{"formula": "Tb₂FeSi₂", "sg": "C2/m", "case": "compare: elements", "xc": "DFT-PBEsol", "remark": "4f moments left out", "highest PBEsol on-site magnetic moment [μB]": 0.00}